[r²SCAN+U] orthorhombic CrTa2O5N (No. 31): n(N 2p) per atom summed over filled states = 4.1, VBM-referenced center of mass of the occupied N 2p partial DOS = -2.27 eV
[r²SCAN] rhombohedral Sc4Pd3Ga (No. 166): n(Sc 3d) per atom summed over filled states = 1.7, normalized first moment of the occupied Sc 3d projected density of states about E_F = -2.29 eV, n(Pd 4d) per atom summed over filled states = 9.3, normalized first moment of the occupied Pd 4d projected density of states about E_F = -3.64 eV, n(Ga 4s) per atom summed over filled states = 1.3, normalized first moment of the occupied Ga 4s projected density of states about E_F = -6.50 eV
[r²SCAN] monoclinic RhAu2Ga8 (No. 12): n(Ga 4p) per atom summed over filled states = 1.9, normalized first moment of the occupied Ga 4p projected density of states about E_F = -4.13 eV
[r²SCAN] trigonal Cs2Na12S7 (No. 147): n(Cs 5p) per atom summed over filled states = 5.9, VBM-referenced center of mass of the occupied Cs 5p partial DOS = -8.55 eV, n(S 3p) per atom summed over filled states = 5.4, VBM-referenced center of mass of the occupied S 3p partial DOS = -1.28 eV
[r²SCAN] Zr3Zn4Ga2 (C2/m): n(Zr 4d) per atom summed over filled states = 3.4, normalized first moment of the occupied Zr 4d projected density of states about E_F = -1.90 eV, n(Zn 3d) per atom summed over filled states = 9.9, normalized first moment of the occupied Zn 3d projected density of states about E_F = -7.43 eV, n(Ga 4s) per atom summed over filled states = 1.3, normalized first moment of the occupied Ga 4s projected density of states about E_F = -7.03 eV
[r²SCAN] LiPuOSe (P4/nmm): n(Pu 6d) per atom summed over filled states = 1.3, VBM-referenced center of mass of the occupied Pu 6d partial DOS = -4.86 eV, n(Pu 5f) per atom summed over filled states = 5.2, VBM-referenced center of mass of the occupied Pu 5f partial DOS = -1.11 eV, n(O 2p) per atom summed over filled states = 4.7, VBM-referenced center of mass of the occupied O 2p partial DOS = -5.00 eV
[r²SCAN] Ba2Ag2Ga (C2/m): n(Ga 4p) per atom summed over filled states = 2.9, normalized first moment of the occupied Ga 4p projected density of states about E_F = -1.49 eV
[r²SCAN] monoclinic Ca8Rh2Au (No. 8): n(Rh 4d) per atom summed over filled states = 9.1, normalized first moment of the occupied Rh 4d projected density of states about E_F = -1.81 eV, n(Au 5d) per atom summed over filled states = 9.9, normalized first moment of the occupied Au 5d projected density of states about E_F = -4.74 eV
[r²SCAN] rhombohedral Ti3Mo3Sb2 (No. 155): n(Sb 5p) per atom summed over filled states = 3.5, normalized first moment of the occupied Sb 5p projected density of states about E_F = -4.40 eV
[r²SCAN] trigonal LiPd2Sn2 (No. 164): n(Pd 4d) per atom summed over filled states = 9.4, normalized first moment of the occupied Pd 4d projected density of states about E_F = -3.41 eV, n(Sn 5s) per atom summed over filled states = 1.4, normalized first moment of the occupied Sn 5s projected density of states about E_F = -7.76 eV, n(Sn 5p) per atom summed over filled states = 2.7, normalized first moment of the occupied Sn 5p projected density of states about E_F = -3.32 eV
[r²SCAN+rVV10] tetragonal FrLaTe4 (No. 125): n(La 5d) per atom summed over filled states = 1.9, n(La 4f) per atom summed over filled states = 0.2, VBM-referenced center of mass of the occupied La 4f partial DOS = -1.57 eV, n(Te 5s) per atom summed over filled states = 1.8, VBM-referenced center of mass of the occupied Te 5s partial DOS = -11.01 eV, n(Te 5p) per atom summed over filled states = 4.4
[r²SCAN] rhombohedral Ba2Pd6InSi (No. 166): n(Ba 5p) per atom summed over filled states = 6.0, normalized first moment of the occupied Ba 5p projected density of states about E_F = -13.81 eV, n(Pd 4d) per atom summed over filled states = 9.5, normalized first moment of the occupied Pd 4d projected density of states about E_F = -2.81 eV, n(In 5s) per atom summed over filled states = 1.3, normalized first moment of the occupied In 5s projected density of states about E_F = -6.08 eV
[r²SCAN] orthorhombic PtSiS (No. 61): n(Pt 5d) per atom summed over filled states = 8.8, VBM-referenced center of mass of the occupied Pt 5d partial DOS = -3.72 eV, n(Si 3p) per atom summed over filled states = 2.5, VBM-referenced center of mass of the occupied Si 3p partial DOS = -4.03 eV, n(S 3p) per atom summed over filled states = 4.6, VBM-referenced center of mass of the occupied S 3p partial DOS = -3.79 eV
[r²SCAN+rVV10] tetragonal Rb7O2Cl3 (No. 139): n(Rb 4p) per atom summed over filled states = 6.0, VBM-referenced center of mass of the occupied Rb 4p partial DOS = -11.87 eV, n(O 2p) per atom summed over filled states = 5.4, VBM-referenced center of mass of the occupied O 2p partial DOS = -0.64 eV, n(Cl 3p) per atom summed over filled states = 5.8, VBM-referenced center of mass of the occupied Cl 3p partial DOS = -4.46 eV
[r²SCAN] Th6Mn23-type Zr6Fe23 (Fm-3m): n(Zr 4d) per atom summed over filled states = 3.1, normalized first moment of the occupied Zr 4d projected density of states about E_F = -2.13 eV, n(Fe 3d) per atom summed over filled states = 6.8, normalized first moment of the occupied Fe 3d projected density of states about E_F = -2.55 eV
[r²SCAN] tetragonal NaCaScF6 (No. 102): n(Sc 3d) per atom summed over filled states = 1.0, VBM-referenced center of mass of the occupied Sc 3d partial DOS = -1.81 eV, n(F 2p) per atom summed over filled states = 5.7, VBM-referenced center of mass of the occupied F 2p partial DOS = -1.10 eV
[r²SCAN] trigonal CaSiTeO6 (No. 163): n(O 2p) per atom summed over filled states = 5.1, VBM-referenced center of mass of the occupied O 2p partial DOS = -2.19 eV
[r²SCAN] orthorhombic ZrTi2Te (No. 63): n(Zr 4d) per atom summed over filled states = 3.4, normalized first moment of the occupied Zr 4d projected density of states about E_F = -2.35 eV, n(Ti 3d) per atom summed over filled states = 3.0, normalized first moment of the occupied Ti 3d projected density of states about E_F = -1.40 eV, n(Te 5s) per atom summed over filled states = 1.6, normalized first moment of the occupied Te 5s projected density of states about E_F = -13.48 eV
[r²SCAN] monoclinic MnAu6Ga2 (No. 15): n(Mn 3d) per atom summed over filled states = 5.4, normalized first moment of the occupied Mn 3d projected density of states about E_F = -3.51 eV, n(Au 5d) per atom summed over filled states = 9.7, normalized first moment of the occupied Au 5d projected density of states about E_F = -4.85 eV, n(Ga 4s) per atom summed over filled states = 1.4, normalized first moment of the occupied Ga 4s projected density of states about E_F = -6.67 eV
[r²SCAN] orthorhombic Ca3Ni4Ge4 (No. 71): n(Ni 3d) per atom summed over filled states = 9.0, normalized first moment of the occupied Ni 3d projected density of states about E_F = -1.86 eV, n(Ge 4s) per atom summed over filled states = 1.6, normalized first moment of the occupied Ge 4s projected density of states about E_F = -8.90 eV, n(Ge 4p) per atom summed over filled states = 3.5, normalized first moment of the occupied Ge 4p projected density of states about E_F = -2.93 eV
[r²SCAN+U] orthorhombic SrMg14VO16 (No. 47): n(V 3d) per atom summed over filled states = 3.6, VBM-referenced center of mass of the occupied V 3d partial DOS = -1.22 eV, n(O 2p) per atom summed over filled states = 5.5, VBM-referenced center of mass of the occupied O 2p partial DOS = -5.17 eV
[r²SCAN] orthorhombic BaNiP (No. 64): n(Ba 5p) per atom summed over filled states = 6.0, normalized first moment of the occupied Ba 5p projected density of states about E_F = -13.92 eV, n(Ni 3d) per atom summed over filled states = 9.0, normalized first moment of the occupied Ni 3d projected density of states about E_F = -2.14 eV, n(P 3p) per atom summed over filled states = 4.4, normalized first moment of the occupied P 3p projected density of states about E_F = -3.39 eV
[r²SCAN] orthorhombic Sc3NiSi2 (No. 62): n(Sc 3d) per atom summed over filled states = 1.8, normalized first moment of the occupied Sc 3d projected density of states about E_F = -1.78 eV, n(Ni 3d) per atom summed over filled states = 8.9, normalized first moment of the occupied Ni 3d projected density of states about E_F = -2.33 eV, n(Si 3p) per atom summed over filled states = 3.4, normalized first moment of the occupied Si 3p projected density of states about E_F = -2.49 eV
[r²SCAN] CrBON (Pmc21): n(Cr 3d) per atom summed over filled states = 4.6, VBM-referenced center of mass of the occupied Cr 3d partial DOS = -2.22 eV, n(B 2p) per atom summed over filled states = 1.2, VBM-referenced center of mass of the occupied B 2p partial DOS = -7.32 eV, n(O 2p) per atom summed over filled states = 4.9, VBM-referenced center of mass of the occupied O 2p partial DOS = -6.51 eV